HSE06 on r²SCAN geometries gives a Ga atom (bonded to 4 O; 3.95 Å from the defect) at an O vacancy holding one H (charge +1; as H on metal; the missing O was bonded to 1 Ga and 3 Zn; nearest metals Ga at 1.9 Å, Zn at 2.1 Å, Zn at 2.7 Å, Zn at 3.3 Å and Zn at 3.4 Å) in low-density non-crystalline InGaZnO4 (mass density 5.53 g/cm³) (remark: such values missed their lab check; a learned potential made the glass) a quadrupole interaction constant C_Q of the ⁷¹Ga nucleus of 24.7 MHz.